Simulation summary

We ran r2SCAN+rVV10 on anion-substituted wurtzite Al0.75Sc0.25N with 2.08 C and 2.08 O atoms per 100 anion sites (stress-free, Al36Sc12CN46O SQS supercell, one configuration, monodomain) (remark: this method missed its lab check) and found that its d33 piezoelectric coefficient is 16.0 pm/V, its d31 piezoelectric coefficient is -5.8 pm/V, its d15 piezoelectric coefficient is -2.4 pm/V and its film piezoelectric modulus d33,f under substrate clamping, along c is 9.89 pm/V. We ran B2GP-PLYP-D3(BJ)//ωB97X-D3(BJ) on the gas-phase dissociative electron attachment e⁻ + ZnCl2(OMe2) → ZnCl2⁻ + Me2O (remark: not checked against measurements) and found that its thermodynamic threshold energy at 0 K is -0.31 eV.